Zr6RhBi2 (space group P-62m), substitutional Ge impurity at the Bi site, 1/6 substitution
functional: r²SCAN+rVV10
ΔE_sub: -0.66 eV